HfO2, tetragonal, S.G. P42/nmc, 18.8% of cation sites occupied by Sn, zero pressure, one Hf26Sn6O64 SQS by r2SCAN+rVV10 (remark: not checked against measurements; the tetragonal cell is distorted, and is tetragonal only on average) -> computed band gap (counting any defect levels) 4.2 eV
Sr-doped antipolar orthorhombic Pbca ZrO2 with 3.12% Sr on the cation sites and 1.56% charge-compensating O vacancies on the O sites, Zr31SrO63 SQS supercell, one configuration, matched to the polar phase's (001) plane at 0% biaxial strain, own lowest-energy orientation by HSE06 on r2SCAN+rVV10 geometries (remark: not checked against measurements) -> computed band gap (counting any defect levels) 5.4 eV